HSE06 predicts that Mo$_2$SSe$_2$Te$_3$W in Cm, no. 8 (remark: doubtful: it includes the strain energy of another functional's geometry) has an alloy formation enthalpy from the Cm parent compounds WMo$_2$SSe$_5$ and WMo$_2$STe$_5$ of 3.709 meV/atom.